r²SCAN run on non-crystalline InGaZnO₄ formed by cooling at 270 kelvin per picosecond, Ga atom (bonded to 4 O; 3.32 Å from the defect) at an O vacancy holding two H (charge +2; as one H on metal and a hydroxyl; the missing O was bonded to 3 Zn; nearest metals Zn at 1.8 Å, Zn at 2.2 Å, Zn at 2.5 Å, Zn at 3.2 Å and In at 3.7 Å) (remark: such values missed their lab check; a learned potential made the glass) finished: ⁷¹Ga QCC (C_Q) = 15.8 MHz, electric field gradient asymmetry parameter = 0.59